Formula	Functional	Remark	Result
film of Ni₃B(011) [Pnma] on ZrO₂(100) [Pca2₁]	r²SCAN+rVV10	this method failed a lab check: work of separation	interface separation energy 1.59 J m-2
P63mc AlN(0001)B on F-43m SiC(111)A, fit 2	r²SCAN+rVV10	-	interface separation energy 7.19 J m-2; d_min (film–substrate) 1.82 angstrom; interface dipole potential -1.69 eV
film of Na₂O(110) [Fm-3m] on CuInS₂(110) [I-42d]	r²SCAN+rVV10	-	interface separation energy 1.39 J m-2; d_min (film–substrate) 2.05 angstrom; interface dipole potential -2.81 eV
film of Pt(100) [Fm-3m] on CuCrO₂(1-102) [R-3m]	r²SCAN+rVV10	this method failed a lab check: work of separation	interface separation energy 2.01 J m-2